Simulation summary

Formula, Case, Theory, Remark, Vertical hole photoionization energy of the defect in charge state +2 [eV]
m-HfO₂, "vanadium on the Hf site, total magnetization (μB): 1 for q = +2, 0 for q = +1", HISS, the same atoms are lower as another defect; the host also self-traps holes; such values missed their lab check, 2.23